DFT results

[HSE] Er2O2S [P-3m1]: cell volume per atom = 15.8 Å^3/atom
[PBEsol+DMFT at 600 K with a fixed double counting, paramagnetic] CoPrSi [P4/nmm] (remark: 4f levels left out; 4f moments left out): DMFT-calculated electronic gap of the paramagnet = 0.0 eV, DMFT quasiparticle mass enhancement m*/m_b = 1.59, DMFT electronic specific heat coefficient per formula unit = 11.0 mJ/(mol K²), largest DMFT instantaneous on-site magnetic moment (z component) = 1.42 μ_B, largest long-lived local moment along one axis in paramagnetic DMFT = 0.32 μ_B
[G0W0 from r2SCAN, before the exciton] InTeSe [P21/c]: calculated G₀W₀ quasiparticle gap (excitonic effects neglected) = 1.34 eV
[HSE] Mg2Cd2TeSe3 [C2]: calculated smallest direct gap = 2.34 eV
[r²SCAN] CrBi₁₄O₂₄ [P1]: ΔH_f = -1.37 eV/atom
[r²SCAN] GaTa₃N [Pm-3m]: ΔH_f = -0.37 eV/atom
[r2SCAN+rVV10] Bi₂SnIn₂ [C2/m]: mass per unit volume = 8.60 g/cm³, formation energy with respect to competing phases = 91 meV atom⁻¹, atomisation energy per atom = 2.71 eV/atom, electronic density of states at the Fermi level N(E_F) = 0.43 per eV per atom
[r²SCAN] Al₂BaH₈ [P4/mnc] (remark: the crystal is unstable): H₂ release energy = -0.23 eV per molecule
[GGA-PBEsol] Ni₄Ti₄Ge₇ [I4/mmm]: cell volume per atom = 13.8 Å^3/atom
[r2SCAN, quasi-harmonic to first order] Ba₃As₂O₈ [R-3m]: average linear CTE at 300 K (r2SCAN) = 15.3 ppm/°C, mean α_L (r²SCAN, 300–1000 K) = 16.3 ppm/°C, r2SCAN Grüneisen parameter γ at 300 K = 1.68, thermal pressure coefficient αK_T at 300 K calculated with r²SCAN = 3.44 MPa/K
[r²SCAN] NiAs-type TiSb: shear modulus = 47.5 GPa, elastic modulus (E) = 122 GPa
[r2SCAN+U] V₃MgO₈ [C2/m]: cell volume per atom = 11.9 Å^3/atom
[GLLB-SC] Sb₄SiS₈ [F-43m]: calculated ΔE_g (smallest vertical gap minus band gap, GLLB-SC) = 0.53 eV
[r²SCAN] BaGdCuO₅B [P4bm]: cell volume per atom = 12.4 Å^3/atom
[r2SCAN+rVV10] rock-salt YN [Fm-3m]: mass per unit volume = 5.87 g/cm³, formation energy with respect to competing phases = -345 meV atom⁻¹, atomisation energy per atom = 6.61 eV/atom; vs observed: density = 5.9 g/cm³ (cubic, theoretical (fully dense) density), cohesive energy = 1197 kJ/mol (heats of formation)
[HSE] cubic spinel In₂CdO₄: calculated band-gap energy = 2.57 eV
[r²SCAN] Gd2Co2Al [Immm], (011) surface: E_surf = 1.23 J m-2
[HSE] cubic K₂SiH₆ [Fm-3m]: calculated smallest direct gap = 3.57 eV
[HSE] half-Heusler PdZrGe [F-43m]: cell volume per atom = 19.1 Å^3/atom
[r2SCAN+rVV10] KCu2S3 [Cmcm]: mass per unit volume = 3.58 g/cm³, formation energy with respect to competing phases = 35 meV atom⁻¹, atomisation energy per atom = 3.63 eV/atom, electronic density of states at the Fermi level N(E_F) = 0.36 per eV per atom
[r²SCAN] Zr₄C₃N [R-3m]: mass per unit volume = 6.70 g/cm³, formation energy with respect to competing phases = 7 meV atom⁻¹, atomisation energy per atom = 7.57 eV/atom, electronic density of states at the Fermi level N(E_F) = 0.14 per eV per atom
[r²SCAN] wurtzite AlN, (10-10) surface plane: IP = 5.79 eV; vs observed: AlN (P63mc): ionisation energy = 9.5 eV (air-exposed epitaxial film, unchanged after sputter and anneal, synchrotron ARUPS)
[derived from G0W0 from HSE06] BiCa₂F [Cmcm]: G0W0 correction to the HSE06 band gap = 0.46 eV
[r²SCAN] Pt₃Co₈ [C2/m]: shear modulus = 86 GPa, elastic modulus (E) = 227 GPa